DFT results

When FeLa2LiO6 (R-3) is calculated with r2SCAN, with HSE06's ε∞, the static ε_r is 29.5.
We ran DFT (PBEsol) on Mg6SiO8 (Fm-3m) and found that its static ε_r is 8.7.
We ran HSE06 hybrid DFT on CuZn2GaS4 (I-42m) and found that its static ε_r is 8.5.
When AlKTe2 (I4/mcm) is calculated with B3LYP, the static ε_r is 9.8.
When Bi2Si3O9 (P63/m) is calculated with HSE06 hybrid DFT, the static ε_r is 8.9.
When chalcopyrite SnMgP2 is calculated with HSEsol, the static ε_r is 10.2.
When BaSbO2Cl (Cmcm) is calculated with r2SCANh, the static ε_r is 10.1.
When GaZnAgS3 (I-42d) is calculated with HSE06 hybrid DFT, the static ε_r is 8.6.
When Sr2SiS4 (P21) is calculated with r2SCANh, the static ε_r is 13.6.
When CoZn2TeO6 (C2/c) is calculated with r2SCAN+U, with PBEsol+U's ε∞, the static ε_r is 11.0.
When Sm3AlO6 (Cmc21) is calculated with r2SCAN meta-GGA, the static ε_r is 13.7.
When AlSiTe3 (P-31m) is calculated with r2SCAN+rVV10, the static ε_r is 13.3.
When LuMoO4 (P-1) is calculated with r2SCAN0, the static ε_r is 15.7.
We ran r2SCAN+D4 on Ga2SeS (P-3m1) and found that its static ε_r is 8.4.
When NbTl3O4 (Imm2) is calculated with r2SCANh, the static ε_r is 16.0.
When W2Bi2O9 (Pbcn) is calculated with r2SCANh, the static ε_r is 41.1.